Q: What does r²SCAN give for Sr4Sb2O (I4mm) (uniaxially strained by +1% along [001])?
A: The lowest Γ-point phonon frequency excluding acoustic modes (imaginary reported as negative) is 69.25 cm-1, the average high-frequency dielectric constant is 7.145 and the orientationally averaged refractive index in the long-wavelength limit is 2.673.

Task: estimate the r2SCAN+D3(BJ) result for Li3Pb (Fm-3m) (3 GPa).
Answer: average DOS within approximately ±0.2 eV of the Fermi level 0.277 states/eV per atom and average Fermi velocity 9.323 10⁵ m/s

Task: estimate the PBEsol result for CoPtF6 (R-3).
Answer: net magnetic moment μ 0.38 μB per atom

Task: estimate the r2SCAN+D3(BJ)-ATM result for Cs2O8IBr (I-4m2) (+0.5% biaxial strain in the (001) plane) (remark: without LO-TO splitting).
Answer: top zone-centre optical mode 893 cm-1